Calculations on La4Ru2Cl (R-3m) with r2SCAN+rVV10 yield a crystal density of 6.44 g/cc, a signed distance to the hull of all other phases (positive above) of 41 meV per atom, an atomisation energy per atom of 5.27 eV/atom and a DOS(EF) of 0.37 per eV per atom. With r²SCAN, we obtain for Sc2Si (Pnma) a maximum on-site magnetic moment of 0.49 Bohr magnetons, a saturation magnetisation μ_0M_s of 0.35 T, an abs((N_↑ − N_↓)/(N_↑ + N_↓)) at EF of 13 % and a FM stabilisation energy against the most favourable competing order of 27 meV per magnetic atom.